[PBEsol ΔSCF on r2SCAN geometries] monoclinic hafnium oxide in P21/c, Ti incorporated on the Hf sublattice complexed with F in an interstitial position, charge -1, atom: F with 3 Hf at 2.18 to 2.35 Å and 6 O at 2.26 to 2.59 Å, part of the defect (remark: such values missed their lab check, which had only other elements): core-level F 1s binding-energy shift (relative to F on O's site at charge +1) = -1.95 eV